crystal	symmetry	theory	B0 [GPa]
orthorhombic TaCo3Al2	Pmma	MACE-MPA-0 (machine-learned potential)	205
K2Mg2SbAs	Imma	GGA-PBEsol	25
Ni4ZnCdO8	I-4	PET-OMat-S (machine-learned potential)	134
tetragonal CoNi2RuSi8	P4/mmm	GFN1-xTB (tight binding)	119
triclinic Zn2CdSSe2	P1	Stillinger-Weber (force field)	69
tetragonal Li2CaSi	P4/mmm	SevenNet-l3i5 (machine-learned potential)	33
trigonal FePtNi4	P3m1	SevenNet-0 (machine-learned potential)	246
hexagonal TiSiC2	P63mc	GGA-PBEsol	187
trigonal Si3Ge2Sn	P3m1	PET-OMat-S (machine-learned potential)	63
monoclinic InGa5Al2P6Sb2	Pm	MACE-MPA-0+D3(BJ) (machine-learned potential)	72
orthorhombic Bi4O4TeSe	Cmmm	r²SCAN	83
orthorhombic TaVP2	Imm2	GGA-PBE	188